{"formula": "ZrSi", "sg": "Pm-3m, cubic", "xc": "HSE06", "remark": "doubtful: it includes the strain energy of another functional's geometry", "ΔE_f [eV per atom]": -0.30, "measured": "ZrSi (phase not stated): formation enthalpy -148 kJ/mol"}
{"formula": "SrBi2S4", "sg": "R-3m", "xc": "LDA", "ΔE_f [eV per atom]": -0.96}
{"formula": "ordered Ge0.8Si0.2", "sg": "C2/m, monoclinic", "xc": "PBEsol", "ΔE_f [eV per atom]": 0.01}
{"formula": "InY2AlN4", "sg": "I-4", "xc": "MACE-MPA-0+D3(BJ) (machine-learned potential)", "ΔE_f [eV per atom]": -1.10}